DFT results

(110)-oriented AlNiPtMg surface (F$\bar{4}$3m, #216), 12.8 Å slab / r2SCAN+rVV10 / D(E) averaged from about 0.2 eV below to about 0.2 eV above E$_{F}$ 0.487 states/eV per atom
(100)-oriented Sn$_{2}$Pr surface (Cmmm, #65), 4.5 Å slab / SOGGA / D(E) averaged from about 0.2 eV below to about 0.2 eV above E$_{F}$ 2.663 states/eV per atom / spin polarization ratio near the Fermi energy 83.89 % / largest on-site spin moment 2.284 Bohr magnetons
(110)-oriented ZnRhRuV surface (F$\bar{4}$3m, #216), 8.4 Å slab / HISS+SOC / D(E) averaged from about 0.2 eV below to about 0.2 eV above E$_{F}$ 0.320 states/eV per atom
(100)-oriented CoIr$_{2}$Ru surface (I4/mmm, #139), 7.5 Å slab / DFT-HSE06 / D(E) averaged from about 0.2 eV below to about 0.2 eV above E$_{F}$ 0.640 states/eV per atom / spin polarization ratio near the Fermi energy -17.94 % / largest on-site spin moment 2.343 Bohr magnetons
Al$_{5}$Cu$_{4}$Rh, (110) thin film, t$_{film}$ ≈ 9 Å, surface ∥ parent {310}_cubic, outermost Cu → Ni / MGGAC / D(E) averaged from about 0.2 eV below to about 0.2 eV above E$_{F}$ 0.409 states/eV per atom
La2AlSi (Amm2), (010) surface, 6.7 Å film / DFT-HSE06 / D(E) averaged from about 0.2 eV below to about 0.2 eV above E$_{F}$ 0.968 states/eV per atom
(111)-oriented Cu$_{2}$P surface (Fm$\bar{3}$m, #225), 9.4 Å slab / DFT (LDA) / D(E) averaged from about 0.2 eV below to about 0.2 eV above E$_{F}$ 0.529 states/eV per atom
(010)-oriented Rh$_{5}$RuY$_{6}$ surface (Cmmm, #65), 21.5 Å slab / SOGGA / D(E) averaged from about 0.2 eV below to about 0.2 eV above E$_{F}$ 0.560 states/eV per atom
Ru$_{3}$Ta, (0001) thin film, about 9 Å thick, with rhodium in place of the outermost ruthenium / v2-sregTM / D(E) averaged from about 0.2 eV below to about 0.2 eV above E$_{F}$ 1.011 states/eV per atom
(10$\bar{1}$1)-oriented Mo$_{6}$V surface (R$\bar{3}$m, #166), 7.5 Å slab / DFT-r2SCAN / D(E) averaged from about 0.2 eV below to about 0.2 eV above E$_{F}$ 0.816 states/eV per atom
gold (Au) (Im$\bar{3}$m, #229), (311) face, 12.2 Å slab / DFT (LDA) / D(E) averaged from about 0.2 eV below to about 0.2 eV above E$_{F}$ 0.285 states/eV per atom
(10$\bar{1}$0)-oriented Sn$_{2}$AuRh surface (P$\bar{3}$m1, #164), 10.8 Å slab / DFT-PBEsol / D(E) averaged from about 0.2 eV below to about 0.2 eV above E$_{F}$ 0.490 states/eV per atom
Cu$_{2}$NiPd$_{3}$ (P4/mmm, #123) / DFT-r2SCAN / D(E) averaged from about 0.2 eV below to about 0.2 eV above E$_{F}$ 0.572 states/eV per atom / spin polarization ratio near the Fermi energy -61.63 % / largest on-site spin moment 1.038 Bohr magnetons
(010)-oriented NiPtCo$_{4}$Fe$_{4}$ surface (Amm2, #38), 7.2 Å slab / DFT-r2SCAN / D(E) averaged from about 0.2 eV below to about 0.2 eV above E$_{F}$ 0.749 states/eV per atom / spin polarization ratio near the Fermi energy -62.73 % / largest on-site spin moment 3.151 Bohr magnetons
SrRuSb2 (P4/nmm), (100) surface, 10.9 Å film / r2SCAN+D3(BJ)-ATM / D(E) averaged from about 0.2 eV below to about 0.2 eV above E$_{F}$ 0.686 states/eV per atom
Ru4FeGa5 (P4/mmm), (110) surface, 4.2 Å film / DFT-HSE06 / D(E) averaged from about 0.2 eV below to about 0.2 eV above E$_{F}$ 0.446 states/eV per atom / largest on-site spin moment 3.150 Bohr magnetons
TaBSe (R$\bar{3}$m, #166), two-dimensional crystal, layer count 1 / v2-sregTM / D(E) averaged from about 0.2 eV below to about 0.2 eV above E$_{F}$ 0.196 states/eV per atom
(10$\bar{1}$1)-oriented Al$_{6}$AuLa$_{2}$Ge$_{4}$ surface (R$\bar{3}$m, #166), 3.7 Å slab / r2SCAN+SOC / D(E) averaged from about 0.2 eV below to about 0.2 eV above E$_{F}$ 0.454 states/eV per atom
rock-salt ScSe (Fm-3m) / DFT-HSE06 / D(E) averaged from about 0.2 eV below to about 0.2 eV above E$_{F}$ 0.491 states/eV per atom / ⟨v$_{F}$⟩ 8.244 10⁵ m/s
(110)-oriented AlAgPdHf surface (F$\bar{4}$3m, #216), 6.8 Å slab / r2SCAN+D3(BJ)-ATM+SOC (remark: doubtful) / D(E) averaged from about 0.2 eV below to about 0.2 eV above E$_{F}$ 0.677 states/eV per atom
(010)-oriented Ti$_{2}$NbHfC$_{4}$ surface (Cm, #8), 6.3 Å slab / DFT-PBEsol / D(E) averaged from about 0.2 eV below to about 0.2 eV above E$_{F}$ 0.458 states/eV per atom
(110)-oriented AlV$_{3}$ surface (P4/mmm, #123), 6.5 Å slab / DFT-HSE06 / D(E) averaged from about 0.2 eV below to about 0.2 eV above E$_{F}$ 0.716 states/eV per atom
Ga$_{2}$Zn$_{2}$Pt$_{2}$Sc (R$\bar{3}$m, #166) / DFT-r2SCAN / D(E) averaged from about 0.2 eV below to about 0.2 eV above E$_{F}$ 0.438 states/eV per atom
SrAu2Al2 (P4/nmm), (100) surface, 8.9 Å film / DFT-PBEsol / D(E) averaged from about 0.2 eV below to about 0.2 eV above E$_{F}$ 0.499 states/eV per atom
(10$\bar{1}$0)-oriented SnPd$_{2}$Sc surface (P6$_{3}$/mmc, #194), 3.9 Å slab / DFT-r2SCAN / D(E) averaged from about 0.2 eV below to about 0.2 eV above E$_{F}$ 0.553 states/eV per atom
MnCoTe2 (P-4m2), sheet, 1 layer / r2SCAN+rVV10 / D(E) averaged from about 0.2 eV below to about 0.2 eV above E$_{F}$ 0.482 states/eV per atom / largest on-site spin moment 3.648 Bohr magnetons
InPd$_{2}$Hf, (110) thin film, about 10 Å thick, with tin in place of the outermost indium / DFT-HSE06 / D(E) averaged from about 0.2 eV below to about 0.2 eV above E$_{F}$ 0.388 states/eV per atom
CrIr2 (Cmcm), (001) surface, 4.2 Å film / DFT-PBEsol / D(E) averaged from about 0.2 eV below to about 0.2 eV above E$_{F}$ 1.321 states/eV per atom
(010)-oriented Pd$_{4}$InSb$_{3}$ surface (Imm2, #44), 11.2 Å slab / DFT-PBEsol / D(E) averaged from about 0.2 eV below to about 0.2 eV above E$_{F}$ 0.657 states/eV per atom
(001)-oriented Al$_{2}$GaMg$_{2}$ surface (P2/m, #10), 6.9 Å slab / DFT (LDA) / D(E) averaged from about 0.2 eV below to about 0.2 eV above E$_{F}$ 0.417 states/eV per atom
GaMg$_{4}$Ba$_{5}$ (P4/mmm, #123) / DFT-PBEsol (remark: doubtful) / D(E) averaged from about 0.2 eV below to about 0.2 eV above E$_{F}$ 0.789 states/eV per atom
(010)-oriented Al$_{3}$La$_{3}$Si surface (Imm2, #44), 8.8 Å slab / DFT-r2SCAN / D(E) averaged from about 0.2 eV below to about 0.2 eV above E$_{F}$ 0.838 states/eV per atom